Computed values

When [Cr(C4H5O6)(H2O)4]²⁺(aq) (octahedral, quartet, ligand bound by 1 alcohol OH and 1 carboxyl O, protonated at alcohol O, carboxyl O and coordinated alcohol O; ligand, in any protonation state: L-tartrate) is calculated with B3LYP-D4/C-PCM with 12 explicit outer waters, the mean bond length from Cr to the ligand's carboxyl O is 1.969 Å, the mean bond length from Cr to the ligand's alcohol OH is 1.996 Å, the mean bond length from Cr to water is 1.995 Å, the number of hydrogen bonds donated to the outer waters is 9 and the number of hydrogen bonds accepted from the outer waters is 3.